Crystal	System	Functional	Remark	Arrhenius parameter E_a of molecular desorption at 250 °C [eV]	log10(A_des / s⁻¹) for molecular desorption at 250 °C	150 °C rate constant for desorption as the intact molecule, as log10(k/s⁻¹)	250 °C rate constant for desorption as the intact molecule, as log10(k/s⁻¹)	350 °C rate constant for desorption as the intact molecule, as log10(k/s⁻¹)
clean W(110)	tetrakis(tert-butoxo)hafnium adsorbed on a full inhibitor layer of butanethiol (bound by BuSH → C4H9* + S* + ½ H2; 2.7 per nm²), less one molecule per cell,, 1.48 nm² cell	transition-state theory on r2SCAN+rVV10	not checked against measurements; with estimated vibrations	1.13	20.8	7.3	9.9	11.6
bare Mo(110)	tricarbonyl(cycloheptatriene)molybdenum adsorbed on a full inhibitor layer of acetylacetone (enol) (bound by Hacac → C5H7O2* + ½ H2; 3.3 per nm²), less one molecule per cell,, 1.54 nm² cell	transition-state theory on r2SCAN+rVV10	not checked against measurements; with estimated vibrations	1.68	20.7	0.7	4.6	7.1